DFT results

Formula  Case  Theory  Remark  Result
amorphous multicomponent oxide with In, Ga and Zn cations in a mole ratio of 4:2:3  metal atom (of those within 4 Å) whose 1s level changes most at an O vacancy (charge +2)  LAK on r2SCAN geometries  such values missed their lab check; a learned potential made the glass; some sites aren't minima in HSE06; some sites include a lasting rearrangement of the glass  mean absolute ⁶⁷Zn NQCC (C_Q) across 11 sites where that atom is Zn 36.4 MHz; smallest absolute ⁶⁷Zn quadrupole coupling constant C_Q among 11 sites occupied by Zn 12.3 MHz; ⁶⁷Zn NMR quadrupolar coupling magnitude abs(C_Q), highest of 11 Zn sites 60.5 MHz; site-to-site variation in the absolute ⁶⁷Zn quadrupole coupling constant C_Q (1σ, 11 zinc sites) 15.4 MHz; size of the quadrupole coupling C_Q of ⁶⁷Zn (mean over the 3 sites where it's bonded to 3 O) 55.1 MHz; size of the quadrupole coupling C_Q of ⁶⁷Zn (mean over the 8 sites where it's bonded to 4 O) 29.4 MHz
amorphous multicomponent oxide with In, Ga and Zn cations in a mole ratio of 3:1:2  metal atom (of those within 4 Å) whose 1s level changes most at an O vacancy (charge +2)  r²SCAN  such values missed their lab check; a learned potential made the glass; some sites include a lasting rearrangement of the glass  mean absolute ⁶⁷Zn NQCC (C_Q) across 9 sites where that atom is Zn 39.2 MHz; smallest absolute ⁶⁷Zn quadrupole coupling constant C_Q among 9 sites occupied by Zn 18.8 MHz; ⁶⁷Zn NMR quadrupolar coupling magnitude abs(C_Q), highest of 9 Zn sites 54.3 MHz; site-to-site variation in the absolute ⁶⁷Zn quadrupole coupling constant C_Q (1σ, 9 zinc sites) 13.1 MHz; size of the quadrupole coupling C_Q of ⁶⁷Zn (mean over the 5 sites where it's bonded to 3 O) 48.6 MHz; size of the quadrupole coupling C_Q of ⁶⁷Zn (mean over the 4 sites where it's bonded to 4 O) 27.5 MHz
a-InGaZnO4 (cooling rate 3 K/ps)  nearest metal to an H on metal at an O vacancy holding one H (charge +1)  LAK on r2SCAN geometries  such values missed their lab check; a learned potential made the glass; some sites include a lasting rearrangement of the glass  mean absolute ⁶⁷Zn NQCC (C_Q) across 7 sites where that atom is Zn 22.6 MHz; smallest absolute ⁶⁷Zn quadrupole coupling constant C_Q among 7 sites occupied by Zn 9.7 MHz; ⁶⁷Zn NMR quadrupolar coupling magnitude abs(C_Q), highest of 7 Zn sites 30.2 MHz; site-to-site variation in the absolute ⁶⁷Zn quadrupole coupling constant C_Q (1σ, 7 zinc sites) 7.0 MHz
amorphous In-Ga-Zn oxide (In:Ga:Zn = 1:1:4)  metal atom (of those within 4 Å) whose 1s level changes most at an O vacancy (charge +2)  HSE06 on r2SCAN geometries  such values missed their lab check; a learned potential made the glass; some sites include a lasting rearrangement of the glass  mean absolute ⁶⁷Zn NQCC (C_Q) across 11 sites where that atom is Zn 44.4 MHz; smallest absolute ⁶⁷Zn quadrupole coupling constant C_Q among 11 sites occupied by Zn 19.3 MHz; ⁶⁷Zn NMR quadrupolar coupling magnitude abs(C_Q), highest of 11 Zn sites 55.6 MHz; site-to-site variation in the absolute ⁶⁷Zn quadrupole coupling constant C_Q (1σ, 11 zinc sites) 12.3 MHz; size of the quadrupole coupling C_Q of ⁶⁷Zn (mean over the 7 sites where it's bonded to 3 O) 51.3 MHz; size of the quadrupole coupling C_Q of ⁶⁷Zn (mean over the 4 sites where it's bonded to 4 O) 32.4 MHz
amorphous multicomponent oxide with In, Ga and Zn cations in a mole ratio of 1:1:2  metal with a share of the trapped electrons at an O vacancy (charge 0)  HSE06 on r2SCAN geometries  such values missed their lab check; a learned potential made the glass; some sites may ionize in a larger cell; most sites include a lasting rearrangement of the glass  mean absolute ⁶⁷Zn NQCC (C_Q) across 5 sites where that atom is Zn 22.5 MHz; smallest absolute ⁶⁷Zn quadrupole coupling constant C_Q among 5 sites occupied by Zn 9.0 MHz; ⁶⁷Zn NMR quadrupolar coupling magnitude abs(C_Q), highest of 5 Zn sites 40.0 MHz; site-to-site variation in the absolute ⁶⁷Zn quadrupole coupling constant C_Q (1σ, 5 zinc sites) 15.2 MHz
amorphous Ga-Zn-O with Ga:Zn = 1:5  nearest metal to an H on metal at interstitial H (charge -1)  HSE06 on r2SCAN geometries  such values missed their lab check; a learned potential made the glass; some sites include a lasting rearrangement of the glass; most sites probably have a lower form  mean absolute ⁶⁷Zn NQCC (C_Q) across 7 sites where that atom is Zn 21.1 MHz; smallest absolute ⁶⁷Zn quadrupole coupling constant C_Q among 7 sites occupied by Zn 10.2 MHz; ⁶⁷Zn NMR quadrupolar coupling magnitude abs(C_Q), highest of 7 Zn sites 35.5 MHz; site-to-site variation in the absolute ⁶⁷Zn quadrupole coupling constant C_Q (1σ, 7 zinc sites) 7.8 MHz